Calculated properties

r2SCAN predicts that silver diphosphide (AgP2) (space group P2_1/c) has a Pugh's ductility index (B/G) of 2.45, a speed of sound (longitudinal) of 4.74 km/s, a transverse speed of sound of 2.44 km/s, a mean sound velocity vm of 2.73 km/s, a θ_Debye of 305 K and a minimal lattice thermal conductivity (k_min) of 0.75 W m⁻¹ K⁻¹.
r2SCAN gives MgZr9In2 (space group P4/mmm) (remark: metallic, and in good metals electrons carry most of the heat) a Pugh's ductility index (B/G) of 1.84, a speed of sound (longitudinal) of 4.91 km/s, a transverse speed of sound of 2.76 km/s, a mean sound velocity vm of 3.07 km/s, a θ_Debye of 324 K and a minimal lattice thermal conductivity (k_min) of 0.73 W m⁻¹ K⁻¹.
r2SCAN gives La6Al2O (space group Fm-3m) (remark: metallic, and in good metals electrons carry most of the heat) a Pugh's ductility index (B/G) of 1.56, a speed of sound (longitudinal) of 3.64 km/s, a transverse speed of sound of 2.14 km/s, a mean sound velocity vm of 2.38 km/s, a θ_Debye of 231 K and a minimal lattice thermal conductivity (k_min) of 0.47 W m⁻¹ K⁻¹.
r2SCAN predicts that TiNbB4 (space group I-4m2) (remark: metallic, and in good metals electrons carry most of the heat) has a Pugh's ductility index (B/G) of 1.15, a speed of sound (longitudinal) of 10.3 km/s, a transverse speed of sound of 6.57 km/s, a mean sound velocity vm of 7.23 km/s, a θ_Debye of 1040 K and a minimal lattice thermal conductivity (k_min) of 3.1 W m⁻¹ K⁻¹.
r2SCAN gives SrAg2InS4 (space group I-42m) (remark: metallic, and in good metals electrons carry most of the heat) a Pugh's ductility index (B/G) of 2.53, a speed of sound (longitudinal) of 4.12 km/s, a transverse speed of sound of 2.10 km/s, a mean sound velocity vm of 2.35 km/s, a θ_Debye of 246 K and a minimal lattice thermal conductivity (k_min) of 0.57 W m⁻¹ K⁻¹.
r2SCAN gives sodium scandium pyrophosphate (NaScP2O7) (space group P2_1/c) a Pugh's ductility index (B/G) of 1.77, a speed of sound (longitudinal) of 6.15 km/s, a transverse speed of sound of 3.49 km/s, a mean sound velocity vm of 3.88 km/s, a θ_Debye of 493 K and a minimal lattice thermal conductivity (k_min) of 1.3 W m⁻¹ K⁻¹.
r2SCAN gives Ca2SnGe (space group Amm2) (remark: metallic, and in good metals electrons carry most of the heat) a Pugh's ductility index (B/G) of 1.47, a speed of sound (longitudinal) of 4.64 km/s, a transverse speed of sound of 2.77 km/s, a mean sound velocity vm of 3.07 km/s, a θ_Debye of 302 K and a minimal lattice thermal conductivity (k_min) of 0.62 W m⁻¹ K⁻¹.
r2SCAN predicts that Zr5VAu2 (space group P-4m2) (remark: metallic, and in good metals electrons carry most of the heat) has a Pugh's ductility index (B/G) of 2.04, a speed of sound (longitudinal) of 4.72 km/s, a transverse speed of sound of 2.57 km/s, a mean sound velocity vm of 2.86 km/s, a θ_Debye of 314 K and a minimal lattice thermal conductivity (k_min) of 0.74 W m⁻¹ K⁻¹.
r2SCAN gives SrMgAg2Al (space group I-4m2) (remark: metallic, and in good metals electrons carry most of the heat) a Pugh's ductility index (B/G) of 3.59, a speed of sound (longitudinal) of 3.79 km/s, a transverse speed of sound of 1.71 km/s, a mean sound velocity vm of 1.93 km/s, a θ_Debye of 200 K and a minimal lattice thermal conductivity (k_min) of 0.49 W m⁻¹ K⁻¹.
r2SCAN predicts that BaMnPtO6 (space group P312) has a Pugh's ductility index (B/G) of 2.58, a speed of sound (longitudinal) of 4.96 km/s, a transverse speed of sound of 2.51 km/s, a mean sound velocity vm of 2.81 km/s, a θ_Debye of 344 K and a minimal lattice thermal conductivity (k_min) of 0.94 W m⁻¹ K⁻¹.
r2SCAN predicts that YRh2Pt3 (space group Cmmm) (remark: metallic, and in good metals electrons carry most of the heat) has a Pugh's ductility index (B/G) of 2.36, a speed of sound (longitudinal) of 4.79 km/s, a transverse speed of sound of 2.49 km/s, a mean sound velocity vm of 2.79 km/s, a θ_Debye of 320 K and a minimal lattice thermal conductivity (k_min) of 0.81 W m⁻¹ K⁻¹.
r2SCAN+U gives nickel(II) niobate (NiNb2O6) (space group Pbcn) a Pugh's ductility index (B/G) of 2.18, a speed of sound (longitudinal) of 6.91 km/s, a transverse speed of sound of 3.69 km/s, a mean sound velocity vm of 4.12 km/s, a θ_Debye of 548 K and a minimal lattice thermal conductivity (k_min) of 1.6 W m⁻¹ K⁻¹.